Task: estimate the PBEsol on HSE06 geometries result for a pair made of strontium incorporated on the hafnium sublattice and hydrogen in an interstitial position in HfO2 in No. 29 (charge 0, spin 1/2, about C1 symmetry, nucleus: Hf with 7 O at 2.01 to 2.27 Å, 3.99 Å from the atom with the most spin) (remark: this charge is never the stable one; the electron may be partly the host's own).
Answer: atomic spin population (Voronoi partitioning) 0.009 electrons